{"formula": "Sn4Zn2S3Se3", "sg": "C2/m", "case": "under 1.5 GPa", "xc": "DFT-r2SCAN", "density of states within about 0.4 eV of the Fermi level [states/eV per atom]": 0.097}
{"formula": "FeGa4Al", "sg": "I4/mcm", "case": "uniaxially strained by +3% along [110]", "xc": "DFT-PBEsol", "density of states within about 0.4 eV of the Fermi level [states/eV per atom]": 0.602, "spin polarisation near the Fermi level [%]": -15.06, "largest spin moment on one atom [μB]": 0.459, "energy relative to the unstrained cell [meV/atom]": 4.709, "uniaxial stress, positive in tension [GPa]": 3.335}
{"formula": "ZrPt5Co2", "sg": "I4/mmm", "case": "spins ferromagnetic", "xc": "OFR2", "density of states within about 0.4 eV of the Fermi level [states/eV per atom]": 0.807, "spin polarisation near the Fermi level [%]": -40.16, "largest spin moment on one atom [μB]": 1.940}
{"formula": "Cr4Al2SiC", "sg": "P-6m2", "xc": "BEEF-vdW", "density of states within about 0.4 eV of the Fermi level [states/eV per atom]": 0.895, "spin polarisation near the Fermi level [%]": 6.50, "largest spin moment on one atom [μB]": 1.073}
{"formula": "Nb2V6SiGe3", "sg": "C2", "xc": "DFT-PBEsol", "density of states within about 0.4 eV of the Fermi level [states/eV per atom]": 0.963}
{"formula": "Cu2Cr3SbS8", "sg": "R-3m", "xc": "DFT-HSE06", "density of states within about 0.4 eV of the Fermi level [states/eV per atom]": 0.088, "spin polarisation near the Fermi level [%]": 30.16, "largest spin moment on one atom [μB]": 2.960}
{"formula": "Ba3Ta2O3S4", "sg": "P63", "xc": "DFT-PBEsol", "density of states within about 0.4 eV of the Fermi level [states/eV per atom]": 0.300}
{"formula": "Mg2Hf2SbAs", "sg": "Cmcm", "case": "biaxially strained by -1% in the (001) plane", "xc": "r2SCAN+D3(BJ)-ATM", "density of states within about 0.4 eV of the Fermi level [states/eV per atom]": 0.402, "energy relative to the unstrained cell [meV/atom]": 2.878, "mean in-plane stress, positive in tension [GPa]": -2.223}
{"formula": "HfNbS4", "sg": "P-3m1", "case": "uniaxially strained by +0.8% along [1-100]", "xc": "SCAN", "density of states within about 0.4 eV of the Fermi level [states/eV per atom]": 0.354}
{"formula": "Mg4La2AuAg", "sg": "Amm2", "case": "Amm2 order with 44% unlike pairs", "xc": "WC", "density of states within about 0.4 eV of the Fermi level [states/eV per atom]": 0.652}
{"formula": "VSn2Pt2S10", "sg": "P-3m1", "case": "same cell size and shape as VSn2Pt2Se10", "xc": "r2SCAN+D3(BJ)", "density of states within about 0.4 eV of the Fermi level [states/eV per atom]": 0.238, "spin polarisation near the Fermi level [%]": 73.33, "largest spin moment on one atom [μB]": 1.643}
{"formula": "NbVTi2O8", "sg": "C222", "case": "same cell size and shape as NbWTi2O8", "xc": "LAK", "density of states within about 0.4 eV of the Fermi level [states/eV per atom]": 0.202, "spin polarisation near the Fermi level [%]": 97.30, "largest spin moment on one atom [μB]": 1.696}